{"formula": "Ti4VMn", "sg": "C2/m", "xc": "r2SCAN + SOC", "orbital magnetic moment of vanadium with spins along [1 0 0.69] [μ_B]": -0.020, "orbital magnetic moment of manganese with spins along [1 0 0.69] [μ_B]": 0.008, "Mn orbital moment for magnetization along the b axis [μ_B]": 0.008}
{"formula": "clinopyroxene MgGeO3", "sg": "C2/c", "case": "Mg on Ge's site, in the growth that favours it most", "xc": "r2SCAN with HSE06 band edges", "ΔHf (EF = E_VBM + Eg/2) [eV]": 3.18}
{"formula": "CuAuSe4", "sg": "P21/m", "xc": "HSE06 + SOC", "undoped Seebeck coefficient along the third-best conducting direction at 900 K [μV/K]": 34}
{"formula": "TiGeO4", "sg": "P21/c", "case": "Cr on Ti's site", "xc": "r2SCAN with HSE06 band edges", "ε(2+/1+) − Ev [eV]": 0.05}